Formula	Space group	System	Theory	Remark	Result
surface reaction MoNBr3(ads) + H(ads) → MoNBr2(ads) + HBr(ads) on Mo/N-terminated β-Mo2N(001)	-	-	r2SCAN+rVV10//rev-vdW-DF2	this method puts whole depositions too far uphill	reaction energy relative to isolated adsorbed species, without coadsorbate interactions 2.32 eV
O vacancy in the vicinity of the a-InGaZnO4/a-SiO2 interface	-	0.7 Å into the amorphous InGaZnO4 from interface 2, at a site bonded to 1 In + 1 Si + 1 Zn	HISS	one site in one model; shallow levels aren't counted; a lower structure may be missing	most stable charge state over the full E_F range of the a-InGaZnO4 bandgap 2 e
amorphous SiO2 surface with 4.1 OH groups per nm²	-	band of the O-H stretch of hydrogen-bonded OH bonded to Si (the higher in wavenumber of 2 such; one mode per cell) at the reacting site after the step O-H* + O-Hf(C5H5)(NMe2)2* → (O)2Hf(C5H5)(NMe2)* + HNMe2 (earlier: HfCp(NMe2)3 binds at O-H and loses NMe2 as HNMe2), 1.5 nm² cell	PBEsol	not checked against measurements; one small patch, and a learned potential made the glass; the product may have lower forms; rough, from few k-points	in-plane infrared intensity I_x + I_y per cell 2000 km/mol
electron-impact ion-pair formation from gas-phase RuCl(OH) yielding RuCl⁺ and OH⁻	-	-	ωB97M-V//ωB97X-D3(BJ)	not checked against measurements	thermodynamic threshold (T = 0 K) 10.22 eV
loss of one H atom from adsorbed CH3C(C)CC(CH2)CH2 to the Ru(10-15) surface, leaving CH3C(C)CC(CH)CH2* and H*	-	-	rev-vdW-DF2	this method missed its lab check	transition-state energy relative to the adsorbed reactant 0.61 eV
m-HfO2	-	hafnium-site yttrium next to hafnium-site silicon (Y(Hf)–Si(Hf)), charge -1, C1 symmetry, local vibrational mode: the 2nd highest of 3, mainly a stretch of O-Si	HSE06 at r2SCAN's lattice	its lab check passed, but had no case like this; the structure may be metastable in r2SCAN	harm. freq. 919 cm-1
reaction Al(dmap)(CH3)* → Al(dmap)* + CH3* on Ni(111)	-	dmap: 1-dimethylamino-2-propoxide	RPBE//rev-vdW-DF2	this method puts whole depositions too far uphill	reaction energy relative to isolated adsorbed species, without coadsorbate interactions -0.35 eV
amorphous form of InGaZnO4	-	In atom (neighbours O at 2.09, 2.09, 2.15, 2.17 and 2.23 Å; nearest metal Ga at 3.20 Å; 2.42 Å from the defect) at interstitial H (charge +1; as a hydroxyl; nearest metals In at 2.4 Å, In at 2.6 Å, Ga at 2.9 Å, In at 3.0 Å and Ga at 3.1 Å)	LAK ΔSCF on r2SCAN geometries	not checked against measurements; a learned potential made the glass; without the cell's charged background, about 0.2 eV higher per unit of positive charge	In 3d core-level binding energy shift relative to the In average in the defect-free film 0.54 eV
H2S on Si(111) whose top Si atoms each carry one OH	-	coverage 0.87 per nm², intact	HSE06-D3//r2SCAN+rVV10	not checked against measurements; an idealized termination	adsorption energy E_ads (negative = exothermic) -0.48 eV
BN	F-43m	Be on B's site, in its lowest form at each charge	DD-r2SCAN	not checked against measurements	relaxation volume in charge state -1 with the Fermi level at the valence band maximum 2.7 Å³; relaxation volume ΔV_rel of the -1 charge state, Fermi energy at the conduction band edge 2.1 Å³; dE_f/dε_∥ ((001) biaxial strain, tension positive, charge state -1, E_F = E_VBM) -109 meV/%; ∂E_form/∂ε for [110] uniaxial loading with free lateral relaxation, tensile strain positive, charge -1, Fermi energy at the VBM -55 meV/%
CH2-bridged OSG (SiCOH) with CH2 at 25% of the bridging sites (modeled as Si32C16O48H32)	-	one CO molecule, at one cell's bottleneck, in a ring of 8 Si, 2 C and 6 O atoms, centred 1.32 Å from the nearest atom of the undisturbed glass, closest contact O to H 2.35 Å, at the transition state	r2SCAN+rVV10	the glass is a bond-switching model; the top is approximate, as no saddle converged	largest harmonic wavenumber of the guest species with the host immobilized 2140 cm-1; harmonic vibrational frequency of the guest's 2nd highest mode with the glass atoms frozen 290 cm-1; 3rd highest harmonic eigenfrequency of the guest with the glass immobilised 210 cm-1; rigid-host harmonic frequency ω of guest mode 4 (in descending order of frequency) 140 cm-1; rigid-host harmonic frequency ω of guest mode 5 (in descending order of frequency) 110 cm-1
NiAl with an amorphous structure	-	melt-quenched	LDA on PBEsol geometries	a learned potential made the glass	g(E_F) 0.44 states/(eV atom); energy above the Pm-3m crystal 0.219 eV/atom
thermal ALD of molybdenum films on Mo(110) from Mo(CO)6, with H2 as the second reactant	-	doses: 10 Pa for 2 s then 100 Pa for 10 s, with 5 s purges	a mean-field microkinetic model on RPBE//rev-vdW-DF2 (worse than guessing on published processes)	this model missed its lab check; the model has no sink for the precursor's carbon, so any that stays limits growth; saturation is unsure, as dense layers rebuild the surface; unlimited, CVD-like growth from an endless supply of gas, with solid Mo2C favoured	net per-cycle Mo growth at 400 °C 1400 atoms/nm²
TiSi2 (Strukturbericht C54), (113) twin boundary, Cl on Ti site	-	one solute atom per 0.72 nm², with a the shortest axis and c the longest	PBEsol	not checked against measurements; a lower, rearranged form isn't counted; the fracture surfaces are metastable	ΔW_sep per solute atom (Rice-Wang), as-cleaved solute site, negative for embrittlement -2.12 eV
[Nb(C4H4O6)(OH)3(H2O)] in water	-	distorted octahedral, singlet, ligand bound by 1 alcohol O and 1 carboxyl O, protonated at alcohol O and carboxyl O; ligand, in any protonation state: L-tartrate	B3LYP-D4/C-PCM with no outer waters	-	bond distance d(O–H) for the H with the most positive atomic charge 0.970 Å; vibrational ZPE 412.2 kJ mol⁻¹; coordination number of niobium 6
amorphous Si3N4 with 4.3 NH2 and 4.3 NH per nm²	-	inhibitor layer of isopropanol (bound by iPrOH → C3H7O* + H*, opening a bond of the surface), 1.16 nm² cell	rev-vdW-DF2//r2SCAN+rVV10	r2SCAN+rVV10 missed its lab check on layers' densities and losses; one more molecule would fit; one patch of a glass that a learned potential made; sensitive to the site; the slab has a lower form; this layer may not form	saturation coverage, until sites run out or further molecules gain over 0.8 eV less than the first 1.7 molecules per nm²